We ran DFT-r2SCAN on Hf4Se5Te3 [No. 160] and found that its V/N is 28.4 Å^3/atom.